[r2SCAN+D3(BJ)] CoN2O2I in Pnma, neutral N vacancy (site 2 of 2), 48-atom cell: computed widest gap near the Fermi level = 0.574 eV, computed gap between filled and empty levels = 0.528 eV
[r2SCAN+SOC] Ta2NiSe6, P dopant on a Se site (P_Se) (site 2 of 3) in a sheet, 1/18 substitution (remark: doubtful): work function = 5.46 eV